bare MgO(100), ordered monolayer of the sulfonic acid C4H10O3S (R-SO3H → RSO3* + H*, R = butyl, H* on a surface anion), 3.25 molecules per nm², 2 per cell by rev-vdW-DF2 => number of gauche bonds in the tails 0 per cell, mean number of bonds to the surface 2 per molecule, mean bond length from the molecule's O to the surface's Mg 2.09 Å